crystal & case & method & remark & thermochemical onset at 0 K [eV] \\
\hline
gas-phase ion-pair formation e⁻ + BuPO3H2 → CH3CHCH2CH2P(O)(OH)2⁺ (rearranged) + H⁻ + e⁻ & parent molecule: butylphosphonic acid & PBE0-D3(BJ)//ωB97X-D3(BJ) & not checked against measurements & 9.02 \\